Simulation summary

Formula  System  Theory  Remark  Result
amorphous Si3N4 with 4.3 NH2 and 4.3 NH per nm²  reaction NH2* + PhSH → SPh* + NH3 (PhSH = benzenethiol), 1.16 nm² cell  optB88-vdW//r²SCAN+rVV10  not checked against measurements; its edge-sharing tetrahedra may be unusually reactive; one patch of a glass that a learned potential made; the slab has a lower form  reaction energy (from the separated reactants to the adsorbed products) -0.46 eV; reaction energy (from the separated reactants to the separated products) -0.26 eV; desorption energy of the gaseous product 0.20 eV
TiO2:Pb,H (rutile, 1 Pb_Ti + 2 H_i in 8 f.u.)  energetically preferred among the configurations studied, no residual stress, space group No. 8 (Cm), a ≤ b (ideal rutile host axes), monodomain at 0 K with strain held fixed  r²SCAN+rVV10 with PBEsol's Born charges and ε∞  this method missed its lab check; undoped rutile TiO2 comes out much too soft  mean static permittivity 39.2; static permittivity along a 37.0; static permittivity along b 42.1; static permittivity along c 38.5